First-principles data

When CsSnS3 (P-1) is measured, the band gap is 2.44 eV (triclinic). Within hybrid DFT (HSE06), CsSnS3 [P-1] is found to have a calculated smallest direct gap of 2.86 eV, a calculated band gap including spin-orbit coupling of 2.72 eV and a calculated direct band gap with SOC of 2.86 eV.
triclinic O7 P2 V1 Zn1 [P1̄, no. 2] was studied in hybrid DFT (HSE06), where its calculated smallest direct gap equals 2.66 eV.
orthorhombic Mg2 O3 Sr1 [Immm, no. 71] was studied in GW (G0W0@r²SCAN), where its calculated smallest direct gap equals 6.06 eV, its renormalisation factor Z at the valence-band maximum equals 0.78, its CBM quasiparticle weight Z equals 0.85, its calculated band gap including spin-orbit coupling equals 6.06 eV and its calculated direct band gap with SOC equals 6.06 eV.
Within r²SCAN+rVV10, monoclinic F6 Hg3 Si1 Te2 [C2/m, no. 12] is found to have a calculated smallest direct gap of 2.89 eV and a calculated band gap including spin-orbit coupling of 2.61 eV.
Within DFT (r2SCAN), tetragonal H4 K2 Pd1 [I4/mmm, no. 139] is found to have a calculated smallest direct gap of 3.04 eV.
Within hybrid DFT (HSE06), CdInPS [R3m] is found to have a calculated smallest direct gap of 1.58 eV and a calculated band gap including spin-orbit coupling of 1.54 eV.
tetragonal B4 C1 O4 [I4̄, no. 82] was studied in hybrid DFT (HSE06), where its calculated smallest direct gap equals 7.35 eV and its calculated band gap including spin-orbit coupling equals 7.04 eV.
Within hybrid DFT (HSE06), triclinic C₉H₁₇NO₂ [P1̄, no. 2] is found to have a calculated smallest direct gap of 6.68 eV and a calculated band gap including spin-orbit coupling of 6.60 eV.
orthorhombic Be1 Rb1 Sc1 Se3 [Cmcm, no. 63] was studied in hybrid DFT (HSE06), where its calculated smallest direct gap equals 2.58 eV and its calculated band gap including spin-orbit coupling equals 2.43 eV.
Within hybrid DFT (HSE06), C14H8Br2O2 [P21212] is found to have a calculated smallest direct gap of 3.52 eV and a calculated band gap including spin-orbit coupling of 3.52 eV.
CsBiMnSe3 [Cmcm] was studied in hybrid DFT (HSE06), where its calculated smallest direct gap equals 1.54 eV and its calculated band gap including spin-orbit coupling equals 1.07 eV.
Within hybrid DFT (HSE06), monoclinic Ac2 N2 Te1 [C2/c, no. 15] is found to have a calculated smallest direct gap of 1.71 eV, a calculated band gap including spin-orbit coupling of 1.34 eV and a calculated direct band gap with SOC of 1.71 eV.
orthorhombic In2 O6 W1 [P2₁2₁2₁, no. 19] was studied in hybrid DFT (HSE06), where its calculated smallest direct gap equals 4.21 eV, its calculated band gap including spin-orbit coupling equals 4.18 eV and its calculated direct band gap with SOC equals 4.18 eV.
triclinic ordered Hf₀.₂₅Zr₀.₇₅O₂ [P1̄, no. 2] was studied in hybrid DFT (HSE06), where its calculated smallest direct gap equals 5.35 eV, its calculated band gap including spin-orbit coupling equals 5.29 eV and its calculated direct band gap with SOC equals 5.35 eV.
tetragonal Br2 I4 Pt1 Rb2 [I4/mmm, no. 139] was studied in hybrid DFT (HSE06), where its calculated smallest direct gap equals 1.15 eV, its calculated band gap including spin-orbit coupling equals 0.97 eV and its calculated direct band gap with SOC equals 1.19 eV.
orthorhombic Hf2 K2 O5 [Pnna, no. 52] was studied in hybrid DFT (HSE06), where its calculated smallest direct gap equals 6.15 eV, its calculated band gap including spin-orbit coupling equals 6.11 eV and its calculated direct band gap with SOC equals 6.14 eV.
Within hybrid DFT (HSE06), cubic ordered KCd₀.₅Zn₀.₅F₃ [Fm3̄m, no. 225] is found to have a calculated smallest direct gap of 5.60 eV and a calculated band gap including spin-orbit coupling of 5.60 eV.
monoclinic Cl2 Li1 O2 V1 [P2₁, no. 4] was studied in DFT (r2SCAN), where its calculated smallest direct gap equals 1.75 eV.
Within hybrid DFT (HSE06), C5H8N2O3 [P21] is found to have a calculated smallest direct gap of 6.00 eV and a calculated band gap including spin-orbit coupling of 6.00 eV.
Within hybrid DFT (HSE06), monoclinic C₁₀H₈Br₂CdN₂ [C2/c, no. 15] is found to have a calculated smallest direct gap of 3.60 eV and a calculated band gap including spin-orbit coupling of 3.50 eV.
monoclinic B2 Na3 Nd1 O6 [P2₁/c, no. 14] was studied in hybrid DFT (HSE06) (remark: 4f levels left out), where its calculated smallest direct gap equals 5.64 eV.
orthorhombic Cl12 Hf1 Se2 [Fdd2, no. 43] was studied in r²SCAN+rVV10, where its calculated smallest direct gap equals 3.27 eV and its calculated band gap including spin-orbit coupling equals 3.15 eV.
Within r²SCAN+U+rVV10, W2OF8 [P2/c] is found to have a calculated smallest direct gap of 2.04 eV and a calculated band gap including spin-orbit coupling of 1.90 eV.
Within hybrid DFT (HSE06), PbCdMnCl6 [P-31c] is found to have a calculated smallest direct gap of 4.44 eV and a calculated band gap including spin-orbit coupling of 3.69 eV.
Within hybrid DFT (HSE06), triclinic Cs1 S5 Ta1 V1 [P1̄, no. 2] is found to have a calculated smallest direct gap of 1.46 eV and a calculated band gap including spin-orbit coupling of 1.43 eV.
KCu3Se2 [C2/m] was studied in hybrid DFT (HSE06), where its calculated smallest direct gap equals 1.06 eV and its calculated band gap including spin-orbit coupling equals 1.03 eV.
tetragonal Ca1 Mg1 Rb2 Sb2 [P4̄m2, no. 115] was studied in hybrid DFT (HSE06), where its calculated smallest direct gap equals 1.90 eV, its calculated band gap including spin-orbit coupling equals 1.66 eV and its calculated direct band gap with SOC equals 1.72 eV.
monoclinic K3 La2 O6 Tl1 [C2/m, no. 12] was studied in hybrid DFT (HSE06), where its calculated smallest direct gap equals 3.35 eV, its calculated band gap including spin-orbit coupling equals 3.22 eV and its calculated direct band gap with SOC equals 3.33 eV.
LaCuMgS3 [P21/m] was studied in hybrid DFT (HSE06), where its calculated smallest direct gap equals 1.77 eV and its calculated band gap including spin-orbit coupling equals 1.75 eV.
Within hybrid DFT (HSE06), K2OsO2Br4 [I4/mmm] is found to have a calculated smallest direct gap of 2.94 eV, a calculated band gap including spin-orbit coupling of 2.94 eV and a calculated direct band gap with SOC of 2.94 eV.
Within hybrid DFT (HSE06), monoclinic Pa1 Rb5 Se5 [C2/m, no. 12] is found to have a calculated smallest direct gap of 2.62 eV, a calculated band gap including spin-orbit coupling of 2.32 eV and a calculated direct band gap with SOC of 2.32 eV.
Within hybrid DFT (HSE06), cubic Bi1 Cs2 F6 Tl1 [Fm3̄m, no. 225] is found to have a calculated smallest direct gap of 3.90 eV, a calculated band gap including spin-orbit coupling of 2.75 eV and a calculated direct band gap with SOC of 2.75 eV.